Calculations on the polar Pca2₁ phase of Hf0.5Zr0.5O2 with 6.25 cat.% Eu and compensating vacancies on 1.56% of O sites (no applied stress, one quasirandom Hf15Zr15Eu2O63 supercell, single-domain homogeneous reversal by way of the T phase (P4_2/nmc)) with r2SCAN+rVV10 (remark: this method missed its lab check; the tetragonal structure is distorted; real films switch at far lower fields) yield an intrinsic E_c from the steepest slope of the path (forward) of 11.5 MV/cm and a backward intrinsic coercive field (maximum-slope estimate from the switching path) of 7.8 MV/cm.
With HSE, we obtain for the F-Hf pair (F_O–Hf_Si) in α-quartz silica (charge 0, spin 1/2, about C1 symmetry, nucleus: O with 1 Si at 1.60 Å and 1 Hf at 1.91 Å, 4.58 Å from the atom with the most spin) (remark: this charge is never the stable one) a ¹⁷O HFC principal value A_ii (lowest in magnitude) of -12.9 MHz, an oxygen-17 hyperfine interaction tensor eigenvalue with the middle absolute value of -13.2 MHz, a largest-magnitude principal value of the ¹⁷O hyperfine tensor of -22.5 MHz and a core contribution to the ¹⁷O Fermi contact term of 2.27 MHz.
With r2SCAN molecular dynamics, we obtain for one impact of a neutral 75 eV Ar atom on bare Cu(111) slab (incident along the normal, aimed at a point 0.1 Å from the middle of the widest gap between the top atoms, trajectory axis 1.36 Å from a surface-top Cu and 1.47 Å from another surface-top Cu, slab temperature 0 K) (remark: one trajectory, not a mean) a total kinetic energy of the atoms remaining at the end of the 405 fs trajectory of 10.80 eV, a final ΔE_pot (t = 405 fs) of 17.46 eV and an energy transferred to the surrounding solid, modelled by damping, over the full 405 fs trajectory of 42.46 eV.
Calculations on a freestanding 1.34-nm-thick (0001)-oriented thin film of rhenium (P6_3/mmc) (6-atomic-layer-thick film) with PBEsol on rescaled r2SCAN geometries yield a Fermi-level DOS per atom of 0.662 states/(eV atom).
Calculations on an O atom (bonded to 1 Ga and 3 Zn; 3.50 Å from the defect) at interstitial H (charge +1; as a hydroxyl; nearest metals Zn at 2.5 Å, Zn at 2.5 Å, Zn at 2.6 Å, Ga at 3.1 Å and In at 3.6 Å) in amorphous phase of In-Ga-Zn-O with 1:3:6 cation stoichiometry with HSE06 on r2SCAN geometries (remark: such values missed their lab check; a learned potential made the glass; includes a lasting rearrangement of the glass) yield a ¹⁷O quadrupolar coupling constant C_Q of 2.36 MHz.
Calculations on a C atom (in C5H4N; bonded to H and 2 C; 3.1 Å above the adsorbate-free surface's top heavy atom; one of 2 alike) of reacted pyridine (split into C5H4N (on O and Pt) and H (on Pt)) on Pt(111), with a quarter layer of O in fcc hollows (2×2) (coverage 0.94 per nm²) with r2SCAN ΔSCF on r2SCAN+rVV10 geometries (remark: not checked against measurements; other products may be lower) yield a core-level C 1s binding-energy shift (relative to C bonded to H and 2 C in gaseous pyridine, the lower in binding energy of 2 such, after adding the adsorbate-free surface's work function) of -0.99 eV, an initial-state part of the C 1s shift (relative to C bonded to H and 2 C in gaseous pyridine, the lower in binding energy of 2 such, after adding the adsorbate-free surface's work function) of 1.01 eV and a final-state (screening) part of the C 1s shift (relative to C bonded to H and 2 C in gaseous pyridine, the lower in binding energy of 2 such, after adding the adsorbate-free surface's work function) of -2.00 eV.
With r2SCAN with half a core hole, we obtain for an O atom (neighbours In at 2.03 Å (which has 6 O), In at 2.08 Å (5 O), In at 2.08 Å (6 O)) in amorphous phase of In-Ga-Zn-O with 2:1:3 cation stoichiometry (defect-free, melt-quenched sample 4, broadened by 1 eV, energy scale aligned to the experimental peak of ZnO) (remark: not checked against measurements; a learned potential made the glass) an absolute height of the 1st of 2 peaks in the oxygen K-edge absorption spectrum of 1.16 Mb and an O K-edge absorption cross section at the 2nd of 2 peaks of 1.05 Mb.
With RPBE on r2SCAN+rVV10 geometries, we obtain for one rhenium atom on free-standing monolayer 1H-MoTe2 with one molybdenum vacancy (remark: the same calculation in r2SCAN+rVV10 missed its lab check) an adsorption energy at the most stable site, relative to the isolated atom (positive = bound) of 9.23 eV, a penetration transition-state energy vs. free atom of -3.46 eV, an energy change from an adatom on the pristine sheet to the most stable site of -8.49 eV and an energy relative to an adatom on the pristine sheet at the transition state for passing through of -2.72 eV.
Calculations on an O atom (bonded to 3 Zr at 2.09 to 2.21 Å; 2.5 Å from the defect's centre; 2.7 Å into the amorphous ZrO2 from the interface) at an O vacancy (charge -2; 4.2 Å into the amorphous ZrO2 from the interface) in a stack of amorphous ZrO2 on amorphous Al2O3 with r2SCAN ΔSCF on HSE06 geometries (remark: atoms' shifts narrowly missed their lab check; one small model of the interface) yield an O 1s core-level shift relative to the same atom in the defect-free structure of -0.42 eV.
Calculations on a-Ti36Si54N10 (melt-quenched, static structure) with LDA + Kubo-Greenwood on PBEsol geometries (remark: the same calculation in r2SCAN missed its lab check on glasses; glasses richer in Si come out far too low; quenched so fast that a real film may be bonded otherwise; a learned potential made the glass) yield a residual resistivity ρ_0 of 179 uOhm cm.
Calculations on the Ge-Mg pair (Ge_C–Mg_C) in carbon (Fd-3m) (ground-state configuration in each charge state) with r²SCAN yield a relaxation volume of the defect with charge 0 of 17.7 Å3, a rate of change of formation energy with (001) in-plane biaxial tensile strain at charge 0 of -891 meV/%, a strain derivative of the defect formation energy for uniaxial stress along [110] (tensile strain positive), charge state 0, minimum over defect orientations of -610 meV/% and a strain derivative of the defect formation energy for uniaxial stress along [110] (tensile strain positive), charge state 0, maximum over defect orientations of -270 meV/%.
Calculations on the Ga-Li pair (Ga_Zn–Li_Zn) in IGZO (P2/m) (Ga and Zn ordered in rows, charge +1, spin 1/2, about C1 symmetry, nucleus: O with 1 Ga at 1.92 Å, 1 Li at 2.01 Å and 1 Zn at 2.04 Å, with the most spin) with r2SCAN on HSE06 geometries (remark: in a test radical the isotropic part was over 25% off the all-electron value) yield an isotropic ¹⁷O HFCC of -92.4 MHz and a ¹⁷O dipolar hyperfine coupling T (A∥ = a_iso + 2T) of -112 MHz.
Calculations on the Si-Y pair (Si_Hf–Y_Hf) in m-hafnium oxide (charge 0, spin 1/2, about C1 symmetry, nucleus: Hf with 7 O at 2.02 to 2.32 Å, 2.12 Å from the atom with the most spin) with r2SCAN on HSE06 geometries (remark: a lower, rearranged state exists; the isotropic part lacks core polarization) yield an A_iso(¹⁷⁷Hf) of -11.3 MHz and a dipolar ¹⁷⁷Hf hyperfine coupling constant T (A∥ = a_iso + 2T) of 0.62 MHz.
Calculations on an Al vacancy with added 3 H near the interface of amorphous Al2O3 on amorphous InGaZnO4 (1.8 Å into the amorphous Al2O3 from interface 1) with r²SCAN (remark: one site in one model; includes a wider rearrangement of the stack; not checked against measurements) yield an energy of reaction for passivation, atoms referenced to H2 molecules, Fermi energy at midgap of a-InGaZnO4 (negative = exothermic) of -6.85 eV.
With r²SCAN, we obtain for a Ga atom (bonded to 5 O; 3.08 Å from the defect) at interstitial H (charge -1; as a hydroxyl; nearest metals Ga at 2.5 Å, In at 2.7 Å, In at 3.0 Å, Ga at 3.1 Å and Zn at 3.1 Å) in amorphous In-Ga-Zn oxide (In:Ga:Zn = 1:2:1) (remark: such values missed their lab check; a learned potential made the glass; it may ionize in a larger cell; metals trap two of the electrons, and in HSE06 such forms are almost never as stable as charge +1) a ⁷¹Ga NMR quadrupolar coupling parameter C_Q of 9.2 MHz and a η (EFG) of 0.88.
Calculations on a parallel bilayer of Bi2Te3 sliding from AbCaB CaBcA to AbCaB AbCaB stacking (site order: bottom to top, uppercase = anion) with r2SCAN+rVV10 yield a lattice parameter fixed to that of the isolated monolayer of 4.370 Å.
Calculations on the Mo impurity on the (111) surface of iridium (Fm-3m) (unreconstructed vicinal (332) surface, close-packed B-type steps (triangular microfacet), terrace width 12.5 Å, one Mo atom per 8.1 Å of step length) with RPBE on rescaled PBEsol geometries (remark: the same calculation in r2SCAN+rVV10 missed its lab check) yield a step binding energy (most stable step site vs. most stable terrace site, positive if the step is favored) of 0.35 eV, a shift in step-edge energy per unit length for terrace-to-step transfer of molybdenum of -43 meV/Å, a log10 of the step-to-terrace site occupancy ratio (most stable site of each, dilute Boltzmann estimate at 25 °C) of 6.0, a log10 of the step-to-terrace site occupancy ratio (most stable site of each, dilute Boltzmann estimate at 200 °C) of 3.8 and a log10 of the step-to-terrace site occupancy ratio (most stable site of each, dilute Boltzmann estimate at 400 °C) of 2.6.
With r²SCAN, we obtain for the N-vacancy pair (N_O–V_O) in romarchite (tin monoxide) (charge state +1) an avg. Bader charge (2 Sn sites, 1.9 Å from defect center) of 1.18 e, an avg. Bader charge (2 O sites, 2.7 Å from defect center) of -1.31 e, a Bader effective charge of an individual O atom at a distance of 3.1 Å from the defect center of -1.31 e, a Bader effective charge of an individual O atom at a distance of 3.2 Å from the defect center of -1.31 e, an avg. Bader charge (2 Sn sites, 3.2 Å from defect center) of 1.25 e and a Bader effective charge of an individual Sn atom at a distance of 3.3 Å from the defect center of 1.25 e.
With RPBE ΔSCF on r2SCAN+rVV10 geometries, we obtain for a surface Si atom (bonded to 4 Ni and Si, and to Hf and I of the adsorbate; 0.1 Å below the adsorbate-free surface's top heavy atom) beside intact adsorbed HfI4 on bare NiSi (010) substrate (Pnma axes, b < a, c) (surface concentration Γ = 0.89 nm⁻²) (remark: its lab check passed, but had no case like this; the thin slab distorts; the surface is metastable, as it has a lower form; partly dissociated, with a bond stretched by over 18%; at best metastable, as a reacted form is lower) a Si 2p3/2 core-level binding energy (CLBE, Fermi-level reference, aligned to one measured peak) of 99.42 eV and a ΔBE(Si 2p3/2) vs. the substrate peak of -0.26 eV.
With DD-r2SCAN, we obtain for substitutional Tc on the Mg site (Tc_Mg) in magnesium oxide (Fm-3m) (total magnetic moment 1 μB for q = 0 and 0 μB for q = -1) (remark: the carrier changes its orbital on the way; such barriers missed their lab check, and real ones can be far lower) a classical barrier to electron trapping by the defect in charge state 0, from configuration-coordinate curves of 0.17 eV and a Marcus barrier height for electron trapping at the defect with charge 0 of 0.18 eV.
Calculations on the Be-F pair (Be_Si–F_i) in 4H-silicon carbide (ground-state configuration in each charge state) with DD-r2SCAN (remark: not checked against measurements) yield a relaxation volume ΔV_rel of the -1 charge state, Fermi energy at the valence band edge of 8.2 Å3, a relaxation volume ΔV_rel of the -1 charge state, Fermi energy at the conduction band edge of 7.7 Å3, a slope of defect formation energy vs. (001) biaxial tensile strain, charge state -1, Fermi level at VBM of 7 meV/%, a strain derivative of the defect formation energy for uniaxial stress along [100] (tensile strain positive), charge state -1, E_F at the VBM, minimum over defect orientations of -5 meV/% and a strain coefficient of the formation energy (tension positive) for uniaxial loading along [100] with free lateral relaxation, most positive over orientations, charge -1, Fermi level at E_V of 18 meV/%.
Calculations on the MeCpPtMe3 + clean W(110) adsorption system (adsorbed without dissociation, 0.88/nm²) with vdW-DF2 (remark: the same calculation in r2SCAN+rVV10 missed its lab check; partly dissociated, with a bond stretched by over 18%; at best metastable, as a reacted form is lower in r2SCAN+rVV10) yield an adsorption energy, negative when adsorption is favourable of -2.14 eV.
With r2SCAN+rVV10, we obtain for MoO2Cl2/zb-ZnS(110) (clean) (adsorbed without dissociation, 0.82/nm²) a deformation energy of the substrate of 0.38 eV, a deformation energy of the adsorbate of 0.81 eV, an interaction energy (E_int) of the distorted fragments, adsorbate and surface of -2.39 eV, a nonlocal vdW term of the adsorption energy of -0.38 eV, a zero-point energy change upon adsorption (ΔZPE) of 0.02 eV and a highest harmonic vibrational frequency of the adsorbate of 944 cm-1.
Calculations on 2H-phase WS2 (P63/mmc) with 1% Se-for-S substitution (dopant concentration 3.7×10²⁰ cm⁻³) (periodically doped bulk layered solid, neutral dopants, cell held at the pristine r2SCAN+rVV10 size and shape, no spin-orbit interaction) with TASK on r2SCAN+rVV10 geometries (remark: not checked against measurements) yield a dopant-induced VB edge shift (host-core reference) of -0.001 eV, a spectral weight retained by the valence band edge of 100 %, a Se contribution to the valence band maximum of 0.2 %, an energy shift of the bottom of the conduction band on doping, with the cores of the host atoms lined up of -0.005 eV, a conduction-band-edge spectral weight after doping of 100 % and a Se character of the CBM of 0.4 %.